Computed values

Within rev-vdW-DF2, a sheet of Si is found to have a unit-cell parameter a of 3.898 Å, a ⟨dNN⟩ of 2.250 Å and a thickness d from the bottommost to the topmost atom of 0.000 Å.